Computed values

Within PBEsol, BaMgPH (P4/nmm) (cell parameters taken from BaMgAsH) is found to have an arithmetic mean of the Voigt and Reuss shear moduli of 24.41 GPa, a polycrystalline Young's modulus (Hill) of 59.20 GPa, a single-crystal elastic constant C11 of 88.74 GPa, a single-crystal elastic constant C12 of 6.68 GPa and a single-crystal elastic constant C13 of 22.99 GPa.
Within SevenNet-l3i5 (machine-learned potential), Ru3Si4 (C2/m) is found to have an arithmetic mean of the Voigt and Reuss shear moduli of 36.49 GPa, a polycrystalline Young's modulus (Hill) of 101.5 GPa, a Poisson's ratio from the Hill-averaged bulk and shear moduli of 0.391, a polycrystalline longitudinal elastic wave velocity v_l of 5.480 km/s, a polycrystalline transverse sound velocity of 2.318 km/s and a Debye temperature Θ_D from the average sound velocity of 319.9 K.
LiLuPtGe (F-43m) was studied in MACE-MPA-0 (machine-learned potential), where its arithmetic mean of the Voigt and Reuss shear moduli equals 50.10 GPa, its polycrystalline Young's modulus (Hill) equals 132.5 GPa, its single-crystal elastic constant C11 equals 164.3 GPa, its single-crystal elastic constant C12 equals 104.2 GPa, its single-crystal elastic constant C44 equals 70.60 GPa and its Poisson's ratio from the Hill-averaged bulk and shear moduli equals 0.322.
Within EAM (force field), Ta4Ni3 (P6/mmm) is found to have an arithmetic mean of the Voigt and Reuss shear moduli of 39.94 GPa, a polycrystalline Young's modulus (Hill) of 109.8 GPa, a single-crystal elastic constant C11 of 239.8 GPa, a single-crystal elastic constant C12 of 120.9 GPa, a single-crystal elastic constant C13 of 76.26 GPa and a single-crystal elastic constant C33 of 292.2 GPa.